Compound	Space group	Method	Bulk modulus divided by modulus of rigidity	Longitudinal sound velocity [km s⁻¹]	Speed of sound (transverse waves) [km s⁻¹]	Average acoustic velocity [km s⁻¹]	Debye temperature [K]	Amorphous limit of the lattice thermal conductivity [W m⁻¹ K⁻¹]
AlFe₄VSi₂	#166	r2SCAN meta-GGA	1.49	8.44	5.02	5.56	752	2.1